Calculated properties

At the r2SCAN level, MnGa2 (P4/mmm) shows a ΔE_f of -0.16 eV/atom.